| Formula | Symmetry | System | Theory | Remark | Maximum zone-center phonon frequency (no LO-TO splitting) [1/cm] |
|---|---|---|---|---|---|
| MgSe4SiTl2 | I-42m | +2% (001) biaxial strain, out-of-plane dimension fixed | DFT-PBEsol | without LO-TO splitting | 402 |